Computed values

DFT (PBEsol) run on ordered KTa0.5Nb0.5O3 in P4/mmm, #123, +2% biaxial strain in the (001) plane finished: lowest optical-branch frequency at the BZ center (negative for an imaginary mode) = -268.8 cm-1, one-third of the trace of the high-frequency dielectric tensor = 6.130, orientationally averaged refractive index in the long-wavelength limit = 2.476; vs measured: KTa0.5Nb0.5O3 (alloy): refractive index 2.275 (film, at 488 nm)
MACE-MPA-0 (machine-learned potential) run on MgSnSb2 in Ima2, #46 finished: lowest optical-branch frequency at the BZ center (negative for an imaginary mode) = -94.05 cm-1
PET-OMAD-S (machine-learned potential) run on Pt2NCl in P-4m2, #115 finished: lowest optical-branch frequency at the BZ center (negative for an imaginary mode) = 104.8 cm-1
MACE-MPA-0 (machine-learned potential) run on ordered Si0.75Sn0.25 in P-4m2, #115, +1.6% biaxial strain in the (001) plane, other dimensions held finished: lowest optical-branch frequency at the BZ center (negative for an imaginary mode) = 114.5 cm-1
PET-OMat-S (machine-learned potential) run on In7P2As5 in R3m, #160 finished: lowest optical-branch frequency at the BZ center (negative for an imaginary mode) = 25.63 cm-1
MACE-MPA-0 (machine-learned potential) run on VMoN2 in P-6m2, #187 finished: lowest optical-branch frequency at the BZ center (negative for an imaginary mode) = 96.69 cm-1
SevenNet-0 (machine-learned potential) run on Mn2FeCo in P4/mmm finished: lowest optical-branch frequency at the BZ center (negative for an imaginary mode) = 80.74 cm-1
DFT (r2SCAN) run on ordered Ga0.125Al0.875P in Pm, #6, +1% uniaxial strain along [010] finished: lowest optical-branch frequency at the BZ center (negative for an imaginary mode) = 100.8 cm-1, one-third of the trace of the high-frequency dielectric tensor = 7.620, orientationally averaged refractive index in the long-wavelength limit = 2.760
PBE+D3(BJ) run on CuSbPBr in P3m1, #156 finished: lowest optical-branch frequency at the BZ center (negative for an imaginary mode) = 33.41 cm-1
rigid-ion Morse (force field) run on SnSi3O8 in C2 finished: lowest optical-branch frequency at the BZ center (negative for an imaginary mode) = 87.49 cm-1
PET-OMat-S+D3(BJ) (machine-learned potential) run on 2H-WSe2, -2.4% biaxial strain in the (0001) plane finished: lowest optical-branch frequency at the BZ center (negative for an imaginary mode) = 21.83 cm-1
PET-MAD-S 1.6+D3(BJ) (machine-learned potential) run on InTe in P63/mmc, #194, on the lattice of InSe finished: lowest optical-branch frequency at the BZ center (negative for an imaginary mode) = 20.85 cm-1